DFT results

Sc2SeTe2, Ge on the Sc site (3-fold site) in a sheet, x_Ge = 25%
functional: DFT-PBEsol
theoretical highest occupied to lowest unoccupied eigenvalue gap: 0.000 eV

GeSiO4 (Pmmm)
functional: DFT-PBEsol
lattice parameter a: 2.785 Å
lattice parameter b: 6.097 Å
lattice parameter c: 6.111 Å
density ρ: 5.272 g/cm³
mean nearest-neighbour (NN) spacing: 1.817 Å
mean bond length at the Si site for 6-fold coordination: 1.819 Å

AgInTe2 (silver indium telluride) (I-42d), (110) slab, thickness t = 9.1 Å
functional: HSE06@PBE
electron affinity χ: 3.9 eV

Bi2Tl (P6/mmm), neutral Bi-on-Tl antisite defect, 36-atom host supercell, Bi-rich regime
functional: PBE+D3(BJ)
remark: doubtful: it includes the strain energy of another functional's geometry
defect formation enthalpy ΔHf: 0.5 eV